Simulation summary

* second transition state in the aqueous cleavage of the Zn-O bond of Zn(OH)(H2O)2-OGa(OH)2(H2O) (a cluster model of an oxide of In, Ga, Zn or Sn, such as IGZO or ITO) by H3PO4, 3 further explicit waters, etchant at 1 mol/L, a path on which the metal first binds the new group; at this point: Zn-O breaks: ωB97M-V/SMD//B3LYP-D4 intrinsic atomic orbital charge on the central Zn 1.57 e, intrinsic atomic orbital charge on the leaving O -0.88 e
* second transition state in the aqueous cleavage of the Zn-O bond of Zn(OH)(H2O)2-OIn(OH)2(H2O) (a cluster model of an oxide of In, Ga, Zn or Sn, such as IGZO or ITO) by H3PO4, 3 further explicit waters, etchant at 1 mol/L, a path on which the metal first binds the new group; at this point: Zn-O breaks: ωB97M-V/SMD//B3LYP-D4 intrinsic atomic orbital charge on the central Zn 1.57 e, intrinsic atomic orbital charge on the leaving O -0.92 e